Simulation summary

formula, space group, theory, result
Ti2Cr, I4/mmm, r2SCAN, magnitude of e²qQ/h at the Cr site 1.30 MHz; highest pure quadrupole resonance frequency of chromium 0.651 MHz
Ti45Se16, C2/m, r2SCAN, mean atomic volume 16 Å³ per atom
tetragonal LaIrAs, No. 109, r2SCAN, La 5d projected DOS at the Fermi level (states/eV per La atom) 0.41; La 4f projected DOS at the Fermi level (states/eV per La atom) 0.075; Ir 5d projected DOS at the Fermi level (states/eV per Ir atom) 0.56; As 4s projected DOS at the Fermi level (states/eV per As atom) 0.022; As 4p projected DOS at the Fermi level (states/eV per As atom) 0.37
monoclinic ScHf3Pt4, No. 6, r2SCAN, Sc 3d PDOS per atom integrated over occupied states 1.8; band center ε_3d − EF of occupied Sc states -2.59 eV; Hf 5d PDOS per atom integrated over occupied states 2.9; band center ε_5d − EF of occupied Hf states -2.99 eV; Pt 5d PDOS per atom integrated over occupied states 8.9; band center ε_5d − EF of occupied Pt states -4.09 eV
orthorhombic SrCu3Si, No. 74, r2SCAN, 450 nm reflectance 52 %; 550 nm reflectance 57 %; 633 nm reflectance 60 %; 650 nm reflectance 61 %
Ni7Sn, Fm-3m, r2SCAN, imaginary part of the interband dielectric function at 0.5 eV 169; imaginary part of the interband dielectric function at 0.75 eV 82; imaginary part of the interband dielectric function at 1 eV 45; imaginary part of the interband dielectric function at 1.25 eV 39; imaginary part of the interband dielectric function at 1.5 eV 25; imaginary part of the interband dielectric function at 2 eV 19
orthorhombic HfZrNi, No. 70, r2SCAN, Hf 5d projected DOS at the Fermi level (states/eV per Hf atom) 1.06; Zr 4d projected DOS at the Fermi level (states/eV per Zr atom) 1.03; Ni 3d projected DOS at the Fermi level (states/eV per Ni atom) 0.46
hexagonal Y2ScMg6, No. 191, r2SCAN, "resistivity × MFP, worst axis 19.5 ×10⁻¹⁶ Ω m²; transport spin polarization Pt -1 %"
orthorhombic CsRb2PuCl5, No. 71, r2SCAN+U, Pu 5f PDOS per atom integrated over occupied states 6.0; band center ε_5f − E_VBM of occupied Pu states -0.58 eV; Cl 3p PDOS per atom integrated over occupied states 5.6; band center ε_3p − E_VBM of occupied Cl states -5.85 eV
monoclinic FeCoPt3, No. 11, r2SCAN, Fe 3d PDOS per atom integrated over occupied states 6.5; band center ε_3d − EF of occupied Fe states -3.63 eV; Co 3d PDOS per atom integrated over occupied states 7.7; band center ε_3d − EF of occupied Co states -2.72 eV; Pt 5d PDOS per atom integrated over occupied states 9.0; band center ε_5d − EF of occupied Pt states -3.70 eV
hexagonal Ta4AuSiC2, No. 187, r2SCAN, bulk modulus B0 234 GPa
orthorhombic Sc4AsSe3, No. 65, r2SCAN, Sc 3d PDOS per atom integrated over occupied states 1.9; band center ε_3d − EF of occupied Sc states -3.28 eV; As 4s PDOS per atom integrated over occupied states 1.5; band center ε_4s − EF of occupied As states -11.93 eV; As 4p PDOS per atom integrated over occupied states 4.1; band center ε_4p − EF of occupied As states -3.72 eV